Simulation summary

## Mn3Fe (Cmmm, #65)
DFT (r2SCAN) results
main component Vzz of the EFG tensor at Fe: 1.00 ×10²¹ V/m²
quadrupole asymmetry parameter for iron: 0.51

## LaTeCl (P4/nmm, #129)
r²SCAN+rVV10 results
main component Vzz of the EFG tensor at Cl: 4.46 ×10²¹ V/m²
quadrupole asymmetry parameter for chlorine: 0.00
Cl quadrupolar coupling magnitude: 8.81 MHz
highest Cl NQR frequency: 4.40 MHz

## RbC2O2 (C2/m, #12)
DFT (r2SCAN) results
main component Vzz of the EFG tensor at Rb: 2.91 ×10²¹ V/m²
quadrupole asymmetry parameter for rubidium: 0.51
Rb quadrupolar coupling magnitude: 9.39 MHz
highest Rb NQR frequency: 4.90 MHz
main component Vzz of the EFG tensor at C: 3.45 ×10²¹ V/m²
quadrupole asymmetry parameter for carbon: 0.44

## SrBiO(BO3) (C2/m, #12)
DFT (r2SCAN) results
main component Vzz of the EFG tensor at Sr: -2.57 ×10²¹ V/m²
quadrupole asymmetry parameter for strontium: 0.80
Sr quadrupolar coupling magnitude: 18.9 MHz
highest Sr NQR frequency: 2.99 MHz
main component Vzz of the EFG tensor at Bi: -86.4 ×10²¹ V/m²
quadrupole asymmetry parameter for bismuth: 0.40

## Ti2NbAuN (P4/mmm, #123)
DFT (r2SCAN) results
main component Vzz of the EFG tensor at Ti: -6.89 ×10²¹ V/m²
quadrupole asymmetry parameter for titanium: 0.47
Ti quadrupolar coupling magnitude: 41.1 MHz
highest Ti NQR frequency: 8.61 MHz
main component Vzz of the EFG tensor at Nb: -13.6 ×10²¹ V/m²
quadrupole asymmetry parameter for niobium: 0.00

## CoNi2Pd3 (Pmmn, #59)
DFT (r2SCAN) results
main component Vzz of the EFG tensor at Co: -2.89 ×10²¹ V/m²
quadrupole asymmetry parameter for cobalt: 0.69
Co quadrupolar coupling magnitude: 29.4 MHz
highest Co NQR frequency: 5.98 MHz
main component Vzz of the EFG tensor at Ni: -1.63 ×10²¹ V/m²
quadrupole asymmetry parameter for nickel: 0.18

## SrThF6 (Fm-3m, #225)
DFT (r2SCAN) results
main component Vzz of the EFG tensor at Sr: 0.00 ×10²¹ V/m²
main component Vzz of the EFG tensor at Th: 0.00 ×10²¹ V/m²
main component Vzz of the EFG tensor at F: 2.11 ×10²¹ V/m²
quadrupole asymmetry parameter for fluorine: 0.00

## Au6ZnAl2 (Fmmm, #69)
DFT (r2SCAN) results
main component Vzz of the EFG tensor at Zn: -0.81 ×10²¹ V/m²
quadrupole asymmetry parameter for zinc: 0.43
Zn quadrupolar coupling magnitude: 2.38 MHz
highest Zn NQR frequency: 0.691 MHz
main component Vzz of the EFG tensor at Al: -0.56 ×10²¹ V/m²
quadrupole asymmetry parameter for aluminum: 0.28

## PbInNpCl6 (P-31c)
r²SCAN+U results
main component Vzz of the EFG tensor at Pb: 3.85 ×10²¹ V/m²
quadrupole asymmetry parameter for lead: 0.00
main component Vzz of the EFG tensor at In: 0.62 ×10²¹ V/m²
quadrupole asymmetry parameter for indium: 0.00
In quadrupolar coupling magnitude: 11.5 MHz
highest In NQR frequency: 1.92 MHz

## Y6AsP2Te3 (C2/m, #12)
r²SCAN+rVV10 results
main component Vzz of the EFG tensor at As: 0.61 ×10²¹ V/m²
quadrupole asymmetry parameter for arsenic: 0.18
As quadrupolar coupling magnitude: 4.60 MHz
highest As NQR frequency: 2.31 MHz
main component Vzz of the EFG tensor at P: 0.29 ×10²¹ V/m²
quadrupole asymmetry parameter for phosphorus: 0.04

## Ca6Au5Sn (Immm, #71)
DFT (r2SCAN) results
main component Vzz of the EFG tensor at Sn: -10.2 ×10²¹ V/m²
quadrupole asymmetry parameter for tin: 0.35

## Sr2Pd5Au12 (R-3m, #166)
DFT (r2SCAN) results
main component Vzz of the EFG tensor at Sr: 1.93 ×10²¹ V/m²
quadrupole asymmetry parameter for strontium: 0.00
Sr quadrupolar coupling magnitude: 14.2 MHz
highest Sr NQR frequency: 2.37 MHz

## Sc6AlAs2Se3 (C2/m)
DFT (r2SCAN) results
main component Vzz of the EFG tensor at Al: 2.33 ×10²¹ V/m²
quadrupole asymmetry parameter for aluminum: 0.36
Al quadrupolar coupling magnitude: 8.25 MHz
highest Al NQR frequency: 2.42 MHz
main component Vzz of the EFG tensor at As: -0.79 ×10²¹ V/m²
quadrupole asymmetry parameter for arsenic: 0.77

## Na6WO6 (R-3, #148)
DFT (r2SCAN) results
main component Vzz of the EFG tensor at O: 2.17 ×10²¹ V/m²
quadrupole asymmetry parameter for oxygen: 0.51
O quadrupolar coupling magnitude: 1.35 MHz
highest O NQR frequency: 0.386 MHz

## ScPd6Cu (Fm-3m, #225)
DFT (r2SCAN) results
main component Vzz of the EFG tensor at Sc: 0.00 ×10²¹ V/m²
main component Vzz of the EFG tensor at Pd: 10.1 ×10²¹ V/m²
quadrupole asymmetry parameter for palladium: 0.20
Pd quadrupolar coupling magnitude: 162 MHz
highest Pd NQR frequency: 48.1 MHz
main component Vzz of the EFG tensor at Cu: 0.00 ×10²¹ V/m²

## ScZr6Zn2 (C2/m, #12)
DFT (r2SCAN) results
main component Vzz of the EFG tensor at Sc: -1.83 ×10²¹ V/m²
quadrupole asymmetry parameter for scandium: 0.10
Sc quadrupolar coupling magnitude: 9.71 MHz
highest Sc NQR frequency: 2.08 MHz
main component Vzz of the EFG tensor at Zn: -2.06 ×10²¹ V/m²
quadrupole asymmetry parameter for zinc: 0.10